Calculations on P_Sb⁰ (site 1 of 2) in Ga2In3P2Sb3 in C2, No. 5 (vs. pure elements, 30 atoms/cell) with hybrid DFT (HSE06) (remark: doubtful: it includes the strain energy of another functional's geometry) yield an energy of formation of -0.08 eV.

With rVV10, we obtain for Li substituting for Ti in ZrTiSe4 in P2/m (1 in 4) a DOS within ~0.4 eV of E_F of 0.446 states/eV per atom.

With r2SCAN+SOC, we obtain for Ca3STe2 in P63/mmc, No. 194 an atomic volume of 29.4 Å^3/atom.

Calculations on Ta7MoSi4 in Imma (far pair) with HSE12s yield a DOS within ~0.4 eV of E_F of 0.481 states/eV per atom.

With DFT (r2SCAN), we obtain for InPd2Pt6 in Imm2, No. 44 an incompressibility of 230 GPa.

With DFT (LDA), we obtain for the (100) surface of Zr3Al2 in P42/mnm (3.8 Å film) an E_vac − E_F of 4.15 eV.

With AM05, we obtain for Si3Ti2 in P63/mmc, No. 194 a DOS within ~0.4 eV of E_F of 0.563 states/eV per atom.

Calculations on Au_Zn in PdYZn in P31m, No. 157 (substitution level 1/9) with DFT (PBEsol) yield a DOS within ~0.4 eV of E_F of 0.636 states/eV per atom.